Calculated properties

[RPBE] Pb_1 on Au(111) (remark: the same calculation in r2SCAN+rVV10 missed its lab check on barriers): hopping barrier along the easiest diffusion direction = 0.073 eV